| Crystal | Symmetry | Case | Functional | Remark | Isotropic ²⁷Al HFCC [MHz] | ²⁷Al dipolar hyperfine coupling b (A∥ = a_iso + 2b) [MHz] |
|---|---|---|---|---|---|---|
| wurtzite AlN | P63mc | Cr on Al's site, charge 0, spin 3/2, about Cs symmetry, nucleus: Al with 4 N at 1.88 to 1.89 Å, 3.05 Å from the atom with the most spin | PBEsol on HSE06 geometries | the isotropic part lacks core polarization | 6.32 | 0.77 |